| formula | space group | system | theory | result | expt. |
|---|---|---|---|---|---|
| thallium bismuth diselenide | P4/mmm | - | r2SCAN+rVV10 | density ρ 8.55 g/cm^3; signed distance to the hull of all other phases (positive above) 165 meV atom⁻¹; crystal binding energy relative to isolated atoms 2.92 eV/atom; total DOS at the Fermi energy 0.22 per eV per atom | - |
| orthorhombic copper metagermanate | Pmma | - | r2SCAN meta-GGA | compression modulus 49 GPa | bulk modulus 40 GPa |
| HfTi₃RhIr₃GeSb₃ | R3m | - | r2SCAN meta-GGA | enthalpy of formation -0.88 eV/atom | - |
| NaBiSe₂ | P4₁2₁2 | - | HSE06 hybrid DFT | calculated bandgap energy 1.26 eV | - |
| C54 TiGe2 | Fddd | - | r2SCAN meta-GGA | compression modulus 122 GPa | - |
| Ti4MoN4 | I4/m | spin-orbit: if heavy | r2SCAN meta-GGA | ρ_ph(300 K) along the best-conducting direction (r2SCAN, SOC-corrected where applicable) 25.05 μΩ cm; r2SCAN electrical resistivity anisotropy ratio (max/min, including any SOC correction) 2.73; electron-phonon resistivity at 77 K in the Ziman approximation 2.49 μΩ cm; temperature coefficient of the phonon-limited resistivity at 300 K (r2SCAN, with any spin-orbit correction) 0.443 % per K; τ_Drude (300 K, r2SCAN, SOC-corrected where applicable) 11.5 fs; plasma frequency ω_p (r²SCAN, with any spin-orbit correction) 3.66 eV | - |
| Cu2ZnGeTeS3 | Cm | - | HSE06 hybrid DFT | calculated bandgap energy 1.13 eV | - |
| iridium diphosphide | P2₁/c | temperature: 300 | r2SCAN meta-GGA | phonon thermal conductivity along the c axis at 300 K from r2SCAN Boltzmann transport calculations 52.98 W m-1 K-1 | - |